At the vdW-DF2 level, atomic oxygen on the bare Au(111) surface (0.86 adsorbates per nm²) (remark: the real surface's reconstruction is left out) shows a d_min(O_ads-Au_surf) of 2.19 Å.